PtAg₂H₂ (space group C2/m, #12) was studied in GGA-PBE, where its density of states within about 0.4 eV of the Fermi energy equals 0.143 states/eV per atom.

Within r²SCAN, a Cr substitutional on Mo (Cr_Mo) in MoAl₅ (space group R-3c, #167) (sublattice concentration 1/8) is found to have a density of states within about 0.4 eV of the Fermi energy of 0.243 states/eV per atom.

A vanadium substitutional on Ti in δ-titanium hydride (sublattice concentration 1/8) was studied in r²SCAN (remark: doubtful: the average over energy may be far from the value at the Fermi level itself, and can even change the other way), where its density of states within about 0.4 eV of the Fermi energy equals 0.475 states/eV per atom.

Within LAK, AgRh (space group P4/mmm, #123) is found to have a density of states within about 0.4 eV of the Fermi energy of 0.854 states/eV per atom, a spin polarization ratio near the Fermi energy of -62.84 % and a highest spin moment of any atom of 1.244 μB.

Within r2SCAN+rVV10, W₂MoSi₆ (space group C2/m, #12) is found to have a density of states within about 0.4 eV of the Fermi energy of 0.099 states/eV per atom.

CoNiSi₄ (space group C2/m, #12) was studied in GGA-PBE, where its density of states within about 0.4 eV of the Fermi energy equals 0.215 states/eV per atom.

MoW2C3 (space group R32) was studied in optB86b-vdW, where its density of states within about 0.4 eV of the Fermi energy equals 0.178 states/eV per atom and its formation energy referenced to the P-6m2 phases of WC and MoC equals -0.603 meV/atom.

Fe3Pt3Sb2As (space group P-6) was studied in GGA-PBE, where its density of states within about 0.4 eV of the Fermi energy equals 1.014 states/eV per atom, its spin polarization ratio near the Fermi energy equals -55.98 % and its highest spin moment of any atom equals 2.660 μB.

ScHf₃ZrAlN₂ (space group P3m1, #156) was studied in GGA-PBEsol, where its density of states within about 0.4 eV of the Fermi energy equals 0.651 states/eV per atom and its formation energy referenced to the P-6m2 phases of ScHf₄AlN₂ and ScZr₄AlN₂ equals 2.269 meV/atom.

Within PW91, an O substitutional on N (O_N) (site 3 of 3) in Hf₃Zr₂N₅ (space group C2/m, #12) (x_O = 10%) is found to have a density of states within about 0.4 eV of the Fermi energy of 0.315 states/eV per atom.

Al₂NAs (space group P3m1, #156) was studied in GGA-PBEsol, where its density of states within about 0.4 eV of the Fermi energy equals 0.118 states/eV per atom.

A neutral H vacancy defect (v_H) in fluorite-type lanthanum dihydride (periodic cell with 48 atoms) was studied in r²SCAN, where its density of states within about 0.4 eV of the Fermi energy equals 0.335 states/eV per atom.